Calculated properties

* Bi$_{6}$S$_{5}$Se$_{3}$Te, two-dimensional (2D) nanosheet: PBEsol+D3(BJ) (remark: doubtful: the cell and its end members may not have kept one structure) E$_{mix}$ (reference: Bi$_{2}$Te$_{2}$Se and Bi$_{2}$S$_{2}$Se sheets of the same type) -10.25 meV atom⁻¹